{"formula": "cubic YbCsBr₃", "sg": "#221", "case": "Cl-for-Br substitution, 1 of 24 replaced", "xc": "r2SCAN", "substitution energy [eV]": -0.4}
{"formula": "Ti6Al2N", "sg": "Fm-3m", "case": "neutral Ti vacancy, 36-atom cell, from the pure elements", "xc": "PBEsol", "formation energy [eV]": 2.6}
{"formula": "trirutile-type Bi₂MgO₆(001) slab", "case": "t_film = 4.9 Å", "xc": "r2SCAN", "ionization potential [eV]": 6.9}
{"formula": "PtNi₃Rh₄Ge₄", "sg": "#215", "xc": "HSE06", "bulk modulus [GPa]": 192}